Simulation summary

Formula  Symmetry  Case  Theory  Remark  Result
free-standing (100) film of 3 cation layers cut from body-centred tetragonal (P42/mnm) ZnO  -  5.5 x 5.5 x 3.3 Å reference cell for hkl, uncovered surfaces  r²SCAN on r²SCAN+rVV10 geometries  not checked against measurements  surface formation energy (mean of both faces) 0.76 J/m^2; E$_{rel}$ (ref. bulk WZ, P63mc) 348.4 meV per cation; energy of the crystal that it was cut from relative to the bulk wurtzite (P63mc) phase 65.5 meV per cation; magnitude of the vacuum potential step across the slab 0.00 eV
m-Hf$_{0.5}$Zr$_{0.5}$O$_{2}$ (100) slab in vacuum (P21/c, 6 cation layers)  -  Hf and Zr occupying alternate planes, O adatoms in a peroxide configuration, 1 per side per 27 Å² surface cell  PBEsol on r²SCAN+rVV10 geometries  not checked against measurements  surface formation energy (mean of both faces, relative to the crystal and free O2 at 0 K) 1.87 J/m^2; formation energy relative to monoclinic P21/c bulk and gas-phase O$_{2}$ at 0 K 534.9 meV per cation; surface peroxide formation energy E$_{f}$ per extra O atom (bare slab reference, O$_{2}$ reservoir, negative if favorable) 0.303 eV; magnitude of the vacuum potential step across the slab 0.87 eV
Ru  P63/mmc  (10-15) surface, outer planes as cut: Ru/Ru/Ru/Ru at depths of 0.0/0.7/0.8/1.5 Å  r²SCAN+rVV10//rev-vdW-DF2  not checked against measurements  surface formation energy 3.63 J/m^2
isolated slab with 8 metal-atom layers built from bulk ferroelectric Pca21 HfO$_{2}$ in the (110) orientation  -  [001] polar axis, added O coverage of 1 per 36 Å² on each face, bound as peroxide  HSE06 on r²SCAN+rVV10 geometries  not checked against measurements  surface formation energy (mean of both faces, relative to the crystal and free O2 at 0 K) 1.72 J/m^2; formation energy relative to monoclinic P21/c bulk and gas-phase O$_{2}$ at 0 K 562.6 meV per cation; ΔE$_{bulk}$ of the parent phase relative to the m-phase (P21/c) 72.4 meV per cation; surface peroxide formation energy E$_{f}$ per extra O atom (bare slab reference, O$_{2}$ reservoir, negative if favorable) 0.130 eV; magnitude of the vacuum potential step across the slab 1.95 eV; shift in bulk-based ionization potential from the bare-slab value (averaged over both surfaces) 1.49 eV